Computed values

Calculations on an O atom (bonded to 3 In and 1 Ga; to 2 In and 1 Ga without the defect; 2.76 Å from the defect) at an O vacancy holding two H (charge 0; as two H on metals; the missing O was bonded to 2 In, 1 Ga and 1 Zn; nearest metals Ga at 1.8 Å, In at 2.2 Å, In at 2.3 Å, Zn at 2.3 Å and In at 3.6 Å) in amorphous InGaZnO4 (cooled at 270 K/ps) with HSE06 on r²SCAN geometries (remark: such values missed their lab check; a learned potential made the glass) yield a C_Q(¹⁷O) of 2.85 MHz.